{"compound": "intermetallic WCr7", "space_group": "P2/m", "method": "PET-OMat-S (machine-learned potential)", "B0 [GPa]": 211}
{"compound": "GaBN2", "space_group": "P3m1", "method": "DFT-PBEsol", "direction-averaged hole mass mh (harmonic mean) [m_0]": 0.710, "Voigt–Reuss–Hill shear modulus [GPa]": 137.6, "E_VRH [GPa]": 347.9, "C11 [GPa]": 399.2, "C12 [GPa]": 162.8}
{"compound": "SnSi5 (tin silicide)", "space_group": "I-4m2", "method": "PET-MAD-S 1.6 (machine-learned potential)", "average volume per atom [A^3/atom]": 22.3}
{"compound": "TbV6Ge6", "space_group": "P6/mmm", "method": "DFT-PBE", "remark": "4f levels left out", "computed Eg sampled on the k-grid (possibly larger than the full-zone gap, set to 0 when less than 0.1 eV) [eV]": 0.00}